Simulation summary

When adsorbed MoO2 on Mo(110) is calculated with rev-vdW-DF2 (remark: some starts fell apart, so it may be short-lived), the shortest Mo-Mo bond length at the adsorbate/surface interface is 2.42 Å, the minimum adsorbate–surface O–Mo distance is 2.13 Å and the d_Mo–O of the adsorbed species is 2.16 Å.
When Ru_ad on hcp Ru(0001) (surface reconstruction not considered) is calculated with DFT (r2SCAN) (remark: this method missed its lab check; uses lower magnetic states in which it wasn't relaxed), the migration energy is 0.56 eV and the activation energy of diffusion, formation plus migration is 1.88 eV.
We ran r²SCAN + T-matrix and Boltzmann transport on a Nb-for-C substitution in 3C-SiC (charge state +3, off-site Nb (interstitial–vacancy-like), free-carrier scattering neglected, defect concentration 1×10²⁰ cm⁻³) (remark: this method missed its lab check on dopants that give free carriers; may not be converged in the phonon mesh) and found that its κ_L (300 K, defect mass perturbation only) is 214 W/mK.
We ran HSE06+D3(BJ)//r²SCAN+rVV10 on a 6-atom Al cluster on the bare MgO(100) surface (lowest total energy among the structures sampled, no cluster-surface reaction) (remark: the same calculation in r2SCAN+rVV10 missed its lab check) and found that its −E_form per atom of the adsorbed cluster, relative to isolated adatoms (positive = stable) is 1.21 eV, its binding energy per atom relative to free atoms (positive = bound) is 2.73 eV and its ΔE of fission into supported clusters of size 4 and 2 is 1.22 eV.
We ran transition-state theory on rev-vdW-DF2//r²SCAN+rVV10 on the reaction N-H* + MoO2Cl2 → N-MoOCl2(OH)* on TiN(111), with a full layer of NH in the places of the next N (0.93 nm² cell, gas at 10 Pa) (remark: this method missed its lab check on sticking probabilities; crowded by its periodic images; the adsorbed molecule is an ion; the product can fall back, so it assumes a further step that takes 1 s) and found that its log10 of the site-normalised net rate (s⁻¹) at 150 °C, parallel reactions not considered is -1.9, its log10 of the site-normalised net rate (s⁻¹) at 250 °C, parallel reactions not considered is -4.2, its log10 of the site-normalised net rate (s⁻¹) at 350 °C, parallel reactions not considered is -5.7 and its log10 of the site-normalised net rate (s⁻¹) at 450 °C, parallel reactions not considered is -6.8.
When an isolated slab with 5 metal-atom layers built from bulk P42/nmc Hf0.5Zr0.5O2 in the (101) orientation (indexed on a 3.6 × 3.6 × 5.2 Å cell, Hf and Zr in alternate planes, with 1 × (3 O replaced by 2 N) on each face per 45 Å² cell) is calculated with r²SCAN+rVV10 (remark: not checked against measurements; it may have no barrier to the lower form; only metastable; the k-mesh can miss a band edge), the E_vac − E_CBM(bulk) at the surface with the higher vacuum level is 3.02 eV and the electron affinity χ of the lower-E_vac face, referenced to the bulk conduction band minimum is 2.67 eV.
We ran r²SCAN+rVV10 on one NH3 molecule in fluorine-doped silicate glass (SiOF) with 7 at% F (Si36F8O68 supercell) (most favorable site in one cell, center to nearest glass atom 2.38 Å before insertion, shortest contact after insertion 1.99 Å for N–Si) (remark: not checked against measurements; the glass is a bond-switching model) and found that its incorporation energy relative to the isolated gas species (negative if bound) is -0.67 eV and its vibrational zero-point contribution to the solution energy E_sol is 0.17 eV.
When the reaction SiClF2* → SiClF* + F* on Si/Ti-terminated C54-TiSi2(131) (axes a < b < c) is calculated with harmonic transition-state theory on optB88-vdW//rev-vdW-DF2 (remark: the same calculation in rev-vdW-DF2 missed its lab check on barriers), the 200 °C forward rate constant, log10(k/s⁻¹) is 7.9, the 300 °C forward rate constant, log10(k/s⁻¹) is 8.7, the 400 °C forward rate constant, log10(k/s⁻¹) is 9.3 and the log10 of the reverse reaction rate per site in s⁻¹ at unit coverages and 300 °C is 4.2.
When Pca21-phase ZrO2 doped with 6.25% Y and 6.25% Ga (cation-site basis) and containing 3.12% compensating O vacancies (O-site basis) (zero external stress, one Zr28Y2Ga2O62 SQS supercell, one domain, index 1 for the long axis and 3 for the polar axis, pointing along P relative to fluorite) is calculated with DFT (r2SCAN) (remark: not checked against measurements; the polar phase is strongly distorted), the C44 is 64 GPa, the C55 is 53 GPa and the C66 is 89 GPa.
We ran r²SCAN+rVV10 on one HF molecule in hydrogenated amorphous silicon, with 10% H (modelled as H12Si108) (at one cell's bottleneck, in a ring of 10 Si atoms, centred 2.02 Å from the nearest atom of the undisturbed glass, closest contact H to Si 2.22 Å) (remark: not checked against measurements; a learned potential made the glass; bonds of the glass change; for the intact gas, which may also react with the glass; another electronic state may be lower; one of the path's saddles is unconfirmed, so the barrier may be too low) and found that its percolation barrier for permeation through the glass, measured from the free gas is 2.32 eV, its E_TS − E_min for diffusion (TS: highest point of the easiest path through the glass, min: lowest-energy site) is 2.68 eV and its ZPE correction to the activation energy of permeation is 0.00 eV.
When glide on (11-22) with slip vector 1/3[-1-123] in InN in P6_3mc, hexagonal (slip between atomic layers separated by 1.14 Å) is calculated with HSE06 on r²SCAN geometries (remark: not checked against measurements), the unstable stacking energy, atoms relaxed only perpendicular to the fault plane is 2308 mJ/m².
When the aqueous cleavage of the Ge-Si bond of GeH2(SiH3)-SiH3 (a cluster model of SiGe) by water (3 further explicit waters, in pure water, direct path with no adduct) is calculated with LC-ωPBE-D3(BJ)/SMD//B3LYP-D4 (remark: this method missed its lab check; the change with temperature is unreliable; ωB97M-V's barriers for Ge and SiGe are far above those from measured etch rates), the log10 of the Eyring rate constant per bond (s⁻¹) in pure water at 80 °C is -18.8 and the log10 of the Eyring rate constant per bond (s⁻¹) in pure water at 160 °C is -14.2.
We ran hybrid DFT (HSE06) on the complex formed by a P-for-Si substitution and a P-for-Si substitution in β-Si3N4 in P6_3/m, hexagonal (most stable configuration of each charge state) (remark: the pair may not be bound; not checked against measurements) and found that its transition level ε(+2/0) measured from the VBM is 2.89 eV, its pressure coefficient of the (+2/0) charge transition level with respect to the valence band edge is 13 meV/GPa and its linear pressure coefficient of E_CBM − ε(+2/0) is 0 meV/GPa.
We ran RPBE on interstitial Si in W5Si3 in I4/mcm, tetragonal (remark: not checked against measurements) and found that its effective formation energy at 300 °C and exact stoichiometry is 5.08 eV.
We ran r²SCAN ΔSCF on HSE06 geometries on a Ge atom (bonded to 2 Si at 2.41 to 2.53 Å and 1 Ge at 2.44 Å; 2.0 Å from the defect's centre; 5.8 Å into the Si0.75Ge0.25 from the interface) at a Si vacancy (charge 0; 4.8 Å into the Si0.75Ge0.25 from the interface) in a stack of Si0.75Ge0.25(001)/SiO2 heterostructure with the Si0.75Ge0.25 epitaxially strained to Si (remark: atoms' shifts narrowly missed their lab check; one small model of the interface; the alloy is an ordered stand-in) and found that its XPS binding-energy shift of Ge 2p from the same atom's defect-free value is -0.08 eV.
When Cl substituting for Mo at the coincidence interface of tetragonal MoSi2(110) with bcc Ta(110) (areal solute density 1/1.06 nm⁻², commensurate 3:7 surface cells, θ = 24.7°, ε(Ta) = 1.4%, -3.1%) is calculated with RPBE (remark: the same calculation in r2SCAN missed its lab check; an idealized interface, with no sites tried inside the Ta; a lower, rearranged form isn't counted; the conductor would break within itself first), the change in ideal work of separation per segregant atom, Rice-Wang thermodynamic model, segregant on the Ta fracture surface (negative if embrittling) is -5.12 eV.
When gaseous Ga(tBu) (name: (tert-butyl)gallium) is calculated with PBE0-D3(BJ)//ωB97X-D3(BJ), the IP_vert is 7.03 eV.
We ran LAK on r²SCAN geometries on an In atom (bonded to 5 O; 2.76 Å from the defect) at interstitial H (charge -1; as H on metal; nearest metals In at 1.7 Å, In at 1.9 Å, In at 2.7 Å, In at 2.8 Å and In at 3.4 Å) in amorphous ternary oxide containing indium and zinc in a mole ratio of 1 to 1 (remark: such values missed their lab check, which had only other elements; a learned potential made the glass; usually not the lowest form at this charge) and found that its ¹¹⁵In NMR quadrupolar coupling parameter C_Q is -136 MHz.
We ran HSE06-D3(BJ)//r²SCAN+rVV10 on the reaction BH2* → BH* + H* (decomposition of an adsorbed fragment; the group's H moves to a surface Si atom that is three or more bonds from its site, and its B atom bonds to a surface Si atom that is two bonds from its site) at the two atoms of one dimer (Si-BH2 and Si-H) on Si(001)-2×1 surface with a single subsurface Ge atom beneath the reactive site, otherwise clean (slab model with a 2.36 nm² lateral cell) (remark: not checked against measurements; the surface rearranged as it relaxed) and found that its E_rxn to the product, at the best site located is -0.71 eV.
We ran ωB97M-V/C-PCM//B3LYP-D4 on the cleavage of the Ge–O bond by HCl in water for the GeF3-OSiH3 cluster model of oxidized SiGe (3 additional explicit water molecules, 1 M preassociated etchant, associative pathway) (remark: this method missed its lab check) and found that its Gibbs energy change ΔG for forming the prereaction complex from the separated reactants at 25 °C is 45.6 kJ/mol, its ΔG of the first intermediate (adduct) vs. separated reactants at 25 °C is -17.3 kJ/mol, its free energy of the second transition state (Ge–O bond formation and hydrogen transfer) with respect to the isolated reactants at 25 °C is -11.5 kJ/mol, its ΔG(IM2) relative to isolated reactants (adduct, T = 25 °C) is -26.5 kJ/mol, its Gibbs free energy of the third intermediate (adduct) relative to the separated reactants at 25 °C is -42.6 kJ/mol and its G(INT4, adduct) − G(separated reactants) at 25 °C is -7.6 kJ/mol.
We ran optB88-vdW//rev-vdW-DF2 on atomic hydrogen adsorbed on the Si-terminated (112) surface of tetragonal MoSi2 with 16.9 preadsorbed silicon atoms per nm² (slab area 1.24 × 10⁻¹⁴ cm² per cell) (remark: the same calculation in rev-vdW-DF2 missed its lab check on clean surfaces; the surface itself rearranges; the layer rearranges into a lower form than its reference; the layer has a lower arrangement that the search missed) and found that its formation energy relative to H2(g) is -0.73 eV and its change in adsorbate binding energy from the clean surface (positive = weakened, negative = strengthened) is -0.20 eV.
We ran r²SCAN on rescaled RPBE geometries on an interstitial N atom in Co in Fm-3m, cubic (ferromagnetic, p(N2) = 1 bar, assuming no compound formation) (remark: the same calculation in RPBE missed its lab check on heats of solution; this functional tends to overestimate metals' moments) and found that its log₁₀ c_eq (dissolved N atoms per host atom, T = 100 °C) is -19.6, its log₁₀ c_eq (dissolved N atoms per host atom, T = 400 °C) is -12.9 and its log₁₀ c_eq (dissolved N atoms per host atom, T = 800 °C) is -9.7.
When gaseous Te(CF3)Cl (name: chloro(trifluoromethyl)tellurium) is calculated with ωB97M-V without VV10//ωB97X-D3(BJ), the permanent dipole moment is 1.90 D.
When gaseous AlHMeCl (name: chlorohydrido(methyl)aluminium) is calculated with ωB97M-V//ωB97X-D3(BJ), the IP_vert is 10.61 eV and the adiabatic ionization potential is 9.85 eV.
When the gas-phase ligand exchange Ir(acac)(cod) + BH3 → IrH(cod) + BH2OC(CH3)(CHC(CH3)(O)) (acac: acetylacetonate, cod: 1,5-cyclooctadiene) is calculated with PBE0-D3(BJ)//ωB97X-D3(BJ) (remark: not checked against measurements), the relative enthalpy ΔH of the singlet TS in step 2 of 2 at 298 K (separated reactants as zero) is -59.3 kJ/mol.
When gaseous TiCpCl (name: chloro(cyclopentadienyl)titanium) is calculated with ωB97M-V without VV10//ωB97X-D3(BJ), the permanent dipole moment is 3.45 D.
We ran RPBE//rev-vdW-DF2 on the reaction Co(tmeda)Cl2* → CoCl2* + tmeda* on Al/Co-terminated CoAl(110) (tmeda: tetramethylethylenediamine) (remark: may include the slab's own magnetism; only an estimate, as no saddle converged) and found that its barrier height from the adsorbed reactant to the transition state is 0.87 eV and its E_TS − E(gas-phase reactant) is 0.71 eV.
When P21/c Hf0.5Zr0.5O2 with 12.5% of the cations replaced by Nd, charge-balanced by O vacancies at 3.12% site concentration (zero stress, one Hf14Zr14Nd4O62 special quasirandom structure (SQS)) is calculated with DFT-PBEsol (remark: not checked against measurements), the smallest pseudocubic lattice constant is 5.178 Å, the intermediate pseudocubic lattice parameter is 5.236 Å and the length of the longest pseudocubic cell edge is 5.325 Å.
When an O atom (bonded to 1 In and 2 Ga; 2.78 Å from the defect) at an O vacancy holding one H (charge +1; as H on metal; the missing O was bonded to 2 Ga and 1 Zn; nearest metals Ga at 1.7 Å, Ga at 1.9 Å, Zn at 2.3 Å, Ga at 3.6 Å and In at 3.8 Å) in underdense amorphous InGaZnO4 of density 4.75 g/cm³ is calculated with DFT (r2SCAN) (remark: such values missed their lab check; a learned potential made the glass), the electric quadrupole coupling constant C_Q of the O-17 nucleus is 5.61 MHz and the EFG asymmetry parameter η is 0.39.
When CH2C(CH)O adsorbate on NiSi2(111), Si-terminated is calculated with rev-vdW-DF2, the minimum adsorbate–surface C–Si distance is 1.85 Å, the minimum adsorbate–surface C–Ni distance is 2.19 Å, the minimum adsorbate–surface O–Si distance is 1.77 Å, the d_C–H of the adsorbed species is 1.10 Å, the maximum C-C bond length within the adsorbate is 1.49 Å and the d_C–O of the adsorbed species is 1.37 Å.
We ran PBEsol on rescaled r²SCAN geometries on a free-standing 0.99 nm thick (110) film of CuAl2 in I4/mcm (9 atomic layers, both faces Al-terminated and cut 1.35 Å above the next Al layer, with 4.9 H atoms/nm² adsorbed in an ordered layer on the top face, 300 K, current along [1-1-1]) (remark: not checked against measurements) and found that its ballistic conductance per width G/W at -0.2 eV relative to the Fermi level is 9.36 G₀/nm, its ballistic conductance per width G/W at -0.1 eV relative to the Fermi level is 9.32 G₀/nm, its ballistic conductance per width G/W at +0.1 eV relative to the Fermi level is 7.33 G₀/nm and its ballistic conductance per width G/W at +0.2 eV relative to the Fermi level is 6.38 G₀/nm.
We ran CCSD(T)//ωB97X-D3(BJ) on the gas-phase dissociative ionization e⁻ + AlMe(OSiMe3) → Al(OSiMe3) + CH3⁺ + 2 e⁻ (remark: not checked against measurements) and found that its thermochemical threshold E_th(0 K) is 11.14 eV.